First-principles data

According to r2SCAN+rVV10//rev-vdW-DF2, Ti(HI)(NH)* → Ti(NH)* + HI* on N/Ti-terminated TiN(100) (remark: the same calculation in rev-vdW-DF2 missed its lab check; the top lies below the separated reactants or products) has an activation energy from the adsorbed reactant of 0.48 eV.
According to r2SCAN+rVV10, polar orthorhombic ZrO2 (space group 29) with cation-site Gd at 6.25% and compensating O vacancies on 1.56% of the O sublattice (+3% biaxially strained (001) film, disorder represented by a single Zr30Gd2O63 SQS, concerted polarization flip, polar and spacer layers exchanging roles) (remark: not checked against measurements) has a ΔE between final and initial polarization states, E_final − E_initial, with dopants kept on their original sites of -6.6 meV per formula unit and a Psp (half the switching charge along c) of 36.1 μC/cm2.
According to DD-RSH-CAM, Mg on Y's site in YAG (Y3Al5O12) (Ia-3d) (remark: this method missed its lab check on levels) has a ZPL (e⁻ capture at q = 0) of 5.65 eV, a reorganisation energy λ for electron capture by a centre of charge 0 of 1.57 eV, an average phonon energy for electron capture in charge state 0 of 68 meV, a Huang–Rhys factor (lower bound) for electron capture in the 0 charge state of 23.1, a classical energy barrier to non-radiative electron capture by the defect in charge state 0 of 2.66 eV and a peak emission energy Eem for electron capture at charge 0 (if radiative) of 4.08 eV.
According to transition-state theory on rev-vdW-DF2//r2SCAN+rVV10, the reaction BuCCH → C6H9* + H* (by C-H scission, opening one of the surface's Si-O bonds; BuCCH = 1-hexyne) on a-SiO2 with an OH site density of 4.1 sites/nm² (1.45 nm² periodic slab, gas held at 10 Pa) (remark: this method missed its lab check on sticking probabilities; a higher saddle may lie on the way; one patch of a glass that a learned potential made; the product can fall back, so it assumes a further step that takes 1 s; the slab has a lower form; with estimated vibrations) has a log₁₀ of the net reaction rate per surface site (s⁻¹) at 150 °C, side reactions ignored of -15.4, a log₁₀ of the net reaction rate per surface site (s⁻¹) at 250 °C, side reactions ignored of -13.8, a log₁₀ of the net reaction rate per surface site (s⁻¹) at 350 °C, side reactions ignored of -13.9 and a log₁₀ of the net reaction rate per surface site (s⁻¹) at 450 °C, side reactions ignored of -13.9.